Interstitial Fe in beta-Si3N4 (P63/m) (charge +2, spin 2, about Ci symmetry, nucleus: Si with 4 N at 1.70 to 1.77 Å, 2.83 Å from the atom with the most spin, mean of 2 alike, the higher in isotropic coupling's size of 2 such) was studied in r2SCAN on HSE06 geometries, where its net spin on the atom (in its Voronoi cell) equals -0.002 electrons.
Within rev-vdW-DF2//r2SCAN+rVV10, the reaction OH(surface) + 1/2 Cl2(g) → Cl(surface) + 1/2 O2(g) + 1/2 H2(g) on OH-terminated a-InGaZnO4 (rearranged) after substitution of Cl for 6.9 OH per nm² (1.16 nm² surface cell) (remark: not checked against measurements; a rebuilt layer, which a real surface needn't reach; one patch of a glass that a learned potential made) is found to have a mean reaction energy (from zero up to this coverage) of 1.20 eV.